{"formula": "Zr2CoNaF11", "sg": "C2/m, monoclinic", "case": "O-on-F substitution (OF) (site 5 of 5), 9.09% O-doped", "xc": "PBEsol", "net magnetic moment of the simulation cell (spin only) [μ_B]": 4, "largest local spin magnetic moment μ_spin [μ_B]": 3.069}
{"formula": "Zn2BVAs4", "sg": "I-4, tetragonal", "case": "Si-on-B substitution (Si_B), on 1 of 4 sublattice sites", "xc": "PBEsol", "net magnetic moment of the simulation cell (spin only) [μ_B]": 0.926, "largest local spin magnetic moment μ_spin [μ_B]": 0.301}
{"formula": "orthorhombic Ti2La2O7", "sg": "Cmc21, orthorhombic", "case": "vanadium-on-Ti substitution (site 2 of 2), on 1 of 8 sublattice sites", "xc": "r2SCAN+D3(BJ)-ATM", "net magnetic moment of the simulation cell (spin only) [μ_B]": 1, "largest local spin magnetic moment μ_spin [μ_B]": 0.682}
{"formula": "SnSSe", "sg": "P3m1, trigonal", "case": "P-on-Se substitution (PSe) (site 2 of 3), on 1 of 12 sublattice sites", "xc": "PBEsol+D3(BJ)", "remark": "doubtful", "net magnetic moment of the simulation cell (spin only) [μ_B]": 0.366, "largest local spin magnetic moment μ_spin [μ_B]": 0.120}